At the G0W0@ωB97X-D3(BJ)//ωB97X-D3(BJ) level, gaseous C6F14 (name: perfluorohexane) (remark: not checked against measurements) shows an ionisation energy of occupied level 18, counted from the highest, degenerate levels grouped of 23.5 eV, an ionisation energy of occupied level 19, counted from the highest, degenerate levels grouped of 24.5 eV, an ionisation energy of occupied level 20, counted from the highest, degenerate levels grouped of 25.8 eV, an ionisation energy of occupied level 21, counted from the highest, degenerate levels grouped of 26.9 eV, an ionisation energy of occupied level 22, counted from the highest, degenerate levels grouped of 27.5 eV and an ionisation energy of occupied level 23, counted from the highest, degenerate levels grouped of 39.2 eV.
At the G0W0@ωB97X-D3(BJ)//ωB97X-D3(BJ) level, gaseous BBr3(py) (name: tribromo(pyridine)boron) (remark: not checked against measurements) shows an ionisation energy of occupied level 18, counted from the highest, degenerate levels grouped of 22.1 eV, an ionisation energy of occupied level 19, counted from the highest, degenerate levels grouped of 23.0 eV, an ionisation energy of occupied level 20, counted from the highest, degenerate levels grouped of 23.1 eV, an ionisation energy of occupied level 21, counted from the highest, degenerate levels grouped of 24.2 eV, an ionisation energy of occupied level 22, counted from the highest, degenerate levels grouped of 25.8 eV and an ionisation energy of occupied level 23, counted from the highest, degenerate levels grouped of 26.8 eV.
According to G0W0@ωB97X-D3(BJ)//ωB97X-D3(BJ), gaseous SiMe2(OSiMe3)2 (name: octamethyltrisiloxane) (remark: not checked against measurements) has an ionisation energy of occupied level 18, counted from the highest, degenerate levels grouped of 22.0 eV, an ionisation energy of occupied level 19, counted from the highest, degenerate levels grouped of 22.8 eV, an ionisation energy of occupied level 20, counted from the highest, degenerate levels grouped of 23.0 eV, an ionisation energy of occupied level 21, counted from the highest, degenerate levels grouped of 29.7 eV and an ionisation energy of occupied level 22, counted from the highest, degenerate levels grouped of 30.4 eV.